DFT results

With hybrid DFT (HSE06), we obtain for zirconium diffusing interstitially in alpha-quartz germanium(IV) oxide [P3$_1$21, no. 152] (path: the lowest for long-range travel along one line, charge +4) (remark: not checked against measurements) a migration energy ΔE$_m$ of 0.85 eV.